{"compound": "MgGa2As2Te2S2", "space_group": "R-3m", "method": "r2SCAN+rVV10", "bulk modulus B [GPa]": 33}